Cs4Se2Te3S (space group P1) by MACE-MPA-0 (machine-learned potential) => incompressibility 10 GPa